DFT results

With rev-vdW-DF2, we obtain for SiH3N(C(CH3)(NCH3))(CH3) adsorbed on the Ni termination of δ-Ni2Si(100) (unit cell with b < a < c) (remark: some starts fell apart, so it may be short-lived) a shortest bond from adsorbate N to surface Ni of 1.94 Å, a shortest bond from adsorbate Si to surface Ni of 2.23 Å, a shortest bond from adsorbate H to surface Ni of 1.55 Å, a longest C-N bond length within the adsorbate of 1.47 Å, a C-C bond length within the adsorbate of 1.51 Å and a N-Si bond length within the adsorbate of 1.79 Å.